Calculated properties

## AlCu4Sr2Ge3 in C222, point defect Ni_Cu (site 3 of 3), 1 out of 12
DFT (r2SCAN) results
unit-cell parameter a: 5.966 Å
cell parameter along the b axis: 5.963 Å
c: 10.26 Å
average bond length at the dopant site (5 nearest neighbors): 2.424 Å
atomic volume change ΔΩ/Ω0: -0.552 %

## In4IrCa in Pmma
DFT (r2SCAN) results
unit-cell parameter a: 8.709 Å
cell parameter along the b axis: 4.267 Å
c: 7.482 Å
density ρ: 8.260 g/cm³
⟨dNN⟩: 2.799 Å
minimum nearest-neighbour distance: 2.616 Å